DFT results

compound & space group & theory & remark & mean electron effective mass [electron masses] \\
\hline
C6H5BrN2 & P-1, triclinic & r²SCAN+D3(BJ) & doubtful & 6.82 \\
TlYbF3 & Pm-3m, cubic & HLE17 & - & 0.55 \\